According to PET-MAD-S 1.6 (machine-learned potential), the potassium calcium zinc fluoride K2CaZnF6 (#123) has an elastic stiffness constant C44 of 20.60 GPa.